First-principles data

According to vdW-DF, BaSrMnO4 in I4mm, no. 107 has a hole effective mass (harmonic mean over directions) of 1.919 m_e and a largest atomic spin magnetic moment of 2.478 μB.
At the LAK level, LiTaPtZn in F-43m, no. 216 shows a hole effective mass (harmonic mean over directions) of 0.396 m_e.
At the r²SCAN level, CsCN in Pmmn (remark: doubtful) shows a hole effective mass (harmonic mean over directions) of 2.373 m_e.
According to rev-vdW-DF2, NaHSe in P4mm, no. 99 (remark: doubtful) has a hole effective mass (harmonic mean over directions) of 1.208 m_e.